{"formula": "K₂InBiI₆", "sg": "R3", "xc": "HSE06", "mean atomic volume [A^3/atom]": 48.2}
{"formula": "Cs₄AuBr₂Cl", "sg": "P2/m", "xc": "DD-r2SCANH", "calculated bandgap energy [eV]": 5.40}
{"formula": "Pb₃CdTe₄", "sg": "Cmmm", "xc": "PET-MAD-S 1.6 (machine-learned potential)", "E_form [eV/atom]": -0.49}
{"formula": "KGaPH", "sg": "P3m1", "xc": "r²SCAN", "E_form [eV/atom]": -0.50}